formula, symmetry, case, theory, remark, net magnetization [μB/atom]
Gd2Cu2In, P4/mbm, -, HSE12s, -, 3.09
MnCoIn, I4mm, -, DFT (LDA), -, 1.37
TaCo2, I4/mmm, -, DFT-HSE06, -, 1.10
CrAl, Fd-3m, "+3% biaxial strain in the (110) plane, other dimensions held", DFT (LDA), -, 0.00
NpPt, Cmcm, "+3% biaxial strain in the (001) plane, other dimensions held", optB88-vdW+SOC, -, 1.76
LaCoSi, P4/nmm, -, WC, -, 0.10
TiCo4Ni3, I4/mmm, at 9 GPa, DFT-PBEsol, -, 0.70
CoNi4Al5, P3m1, -, DFT-HSE06, -, 0.27
Fe2AlGe, P4/mmm, "P4/mmm-ordered, unlike-pair fraction 67%", DFT-r2SCAN, -, 0.07
nickel monoxide (NiO), R-3m, uniaxially strained by +0.75% along [1-100], DFT-HSE06, -, 0.00
CrTiNbN3, P3m1, under biaxial strain of +2.25% in the (10-10) plane, DFT (LDA), -, 0.37
HfZr2VN4, Cm, uniaxially strained by -0.75% along [100], DFT-r2SCAN, -, 0.00
UCo2Ge2, I4/mmm, -, OFR2, "doubtful: the run may have ended in a false, metastable or unconverged electronic or spin state", 0.06
Cr3NiP4, Cm, -, DFT-r2SCAN, -, 0.51
WCr2PtC, P4/mmm, "(001)-plane biaxial strain: +1%, cell clamped out of plane", HISS, -, 0.08
CrPt2Zn, P4/mmm, -, BEEF-vdW, -, 0.00